triclinic Sr7Ag8SnAs8O32 (No. 1) | HSE06 | theoretical band-gap energy 3.11 eV
monoclinic TaLaO4 (No. 13), (010) facet | band alignment in G0W0 (on r²SCAN's bands) | E_vac − E_VBM (G0W0, lowest-energy surface) 8.28 eV | EA (G0W0, most stable surface) 2.12 eV
orthorhombic Y6TlS4 (No. 63), (130) facet | r2SCAN | r²SCAN adsorption energy E_ads of molecularly adsorbed H2 -0.22 eV
monoclinic Ti4K2O9 (No. 12), (100) facet | r2SCAN | γ_surf 0.34 J m⁻²
orthorhombic AgLa (No. 62) | r²SCAN, from the Fermi surface | average unscreened plasma frequency 2.35 eV
hexagonal Al3RuHf2 (No. 194), (11-20) facet | r2SCAN | electron work function 4.11 eV
ScNiCu2 (R-3m) | r2SCAN | enthalpy of formation -0.25 eV atom⁻¹
trigonal Al2Y6SiS14 (No. 143) | r2SCAN | net magnetic moment μ 0.00 μB per atom